gaseous GeCl2(NMe2), name: dichloro(dimethylamido)germanium by PBE0-D3(BJ)//ωB97X-D3(BJ) (remark: not checked against measurements; the ion is at best metastable) → adiabatic ionization potential 7.42 eV